First-principles data

| crystal | system | method | remark | shortest Cd–O bond length, q = +2 [Å] | cadmium displacement from the lattice site in the +2 charge state [Å] |
|---|---|---|---|---|---|
| hexagonal La<sub>2</sub>O<sub>3</sub> | Cd<sub>La</sub> defect | r2SCAN meta-GGA | this charge state isn't settled | 2.29 | 0.53 |